In the lab, P2O5 (amorphous) shows an optical gap of 8.6 eV (UV absorption edge). P2O5 [I-4] was studied in GW (G0W0@r2SCAN), where its calculated energy band gap equals 9.43 eV.